We ran ωB97M(2) with measured sublimation enthalpies on the reaction Ru(acac)3(g) + 5 O3(g) → Ru(s) + 6 CO2(g) + 9 CO(g) + 21/2 H2(g) (acac: acetylacetonate) (remark: the same calculation in ωB97M-V missed its lab check) and found that its reaction enthalpy ΔH at T = 298 K is -32.14 eV. We ran CCSD(T) with measured sublimation enthalpies and rev-vdW-DF2's formation energy of the solid on the reaction 1/2 [ScBr3]2(g) + 7/2 Si2Cl6(g) → ScSi(s) + 3 SiBrCl3(g) + 3 SiCl4(g) and found that its reaction enthalpy ΔH at T = 298 K is 0.88 eV. When the reaction 2 Ni(CH2CHCH2)Cp(g) + 101/14 Al(CH3)3(g) → Ni2Al3(s) + 2 Al(CH3)2Cp(g) + 31/14 AlCp(g) + 11/14 H2(g) + 88/7 CH4(g) is calculated with ωB97M-V with measured sublimation enthalpies and rev-vdW-DF2's formation energy of the solid (remark: this method missed its lab check), the reaction enthalpy ΔH at T = 298 K is -8.51 eV. When the reaction 1/3 [CuCl]3(g) + 1/2 H2O(g) → Cu(s) + 1/4 O2(g) + HCl(g) is calculated with CCSD(T) with measured sublimation enthalpies, the reaction enthalpy ΔH at T = 298 K is 1.36 eV. We ran ωB97M(2) with measured sublimation enthalpies on WCl5(g) + 5/2 CH3OH(g) → W(s) + 5/2 HCHO(g) + 5 HCl(g) (remark: the same calculation in ωB97M-V missed its lab check) and found that its reaction enthalpy ΔH at T = 298 K is 2.70 eV. We ran CCSD(T) with measured sublimation enthalpies on the reaction RhF6(g) + 3 Al(CH3)3(g) → Rh(s) + 3 Al(CH3)F2(g) + 6 CH3(g) and found that its reaction enthalpy ΔH at T = 298 K is -9.03 eV. We ran ωB97M(2) with measured sublimation enthalpies and rev-vdW-DF2's formation energy of the solid on the reaction Cu(hfac)(vtms)(g) + 2 Al(CH3CH(CH2)CH3)3(g) → CuAl2(s) + vtms(g) + 19/8 CH3C(CH2)CH3(g) + 13/2 CH2CCH2(g) + 2 H2O(g) + 6 HF(g) (hfac: hexafluoroacetylacetonate, vtms: vinyltrimethylsilane, SiC5H12) (remark: the same calculation in ωB97M-V missed its lab check) and found that its reaction enthalpy ΔH at T = 298 K is 12.55 eV. When the overall reaction TiI4(g) + 4 SiH2Cl2(g) = TiSi2(s) + 2 SiI2(g) + 8 HCl(g) is calculated with ωB97M(2) with measured sublimation enthalpies and rev-vdW-DF2's formation energy of the solid (remark: the same calculation in ωB97M-V missed its lab check), the reaction enthalpy ΔH at T = 298 K is 8.66 eV.